Calculated properties

formula & space group & functional & result \\
\hline
Al6 Mn1 Ta6 & R$\bar{3}$m & r²SCAN & electron occupation of the 5d subshell per tantalum atom 4.1; mean energy of the filled tantalum 5d states measured from the Fermi level -2.17 eV; electron occupation of the 3d subshell per manganese atom 5.8; mean energy of the filled manganese 3d states measured from the Fermi level -2.49 eV; electron occupation of the 3p subshell per aluminum atom 2.4; mean energy of the filled aluminum 3p states measured from the Fermi level -3.93 eV \\
Al1 Nb3 Ti4 & P4/mmm & r²SCAN & ω$_p$ 3.29 eV; root mean square (RMS) electron velocity on the Fermi surface 2.67 ×10⁵ m/s; electrical resistivity times electron MFP 13.4 ×10⁻¹⁶ Ω m²; ω$_p$,min 3.26 eV; maximum Drude plasma frequency 3.37 eV; best-axis ρλ 12.3 ×10⁻¹⁶ Ω m² \\